[r²SCAN] HfGeS in P4/nmm, no. 129: density = 9.03 g/cm³, energy above competing phases = -42 meV/atom, states at Fermi level = 0.11 per eV per atom [experimental value: density 9.09 g/cm³ (tetragonal, X-ray density)]